{"compound": "Ta4Mo3", "space_group": "R-3m", "system": "(0001) surface, 6.5 Å film", "method": "WC", "remark": "doubtful: it includes the strain energy of another functional's geometry", "surface energy [J/m²]": 3.18}
{"compound": "La3ScO6", "space_group": "#38", "system": "(010) facet, d_slab = 9.3 Å", "method": "MACE-MPA-0 (machine-learned potential)", "surface energy [J/m²]": 1.45}
{"compound": "antifluorite magnesium germanide", "system": "(111) facet, d_slab = 3.7 Å", "method": "DFT-LDA", "remark": "doubtful: it includes the strain energy of another functional's geometry", "surface energy [J/m²]": 0.77}
{"compound": "ScZrN2", "space_group": "R-3m", "system": "(10-10) surface, 9.2 Å film", "method": "HSE06 hybrid DFT", "remark": "doubtful: it includes the strain energy of another functional's geometry", "surface energy [J/m²]": 2.97}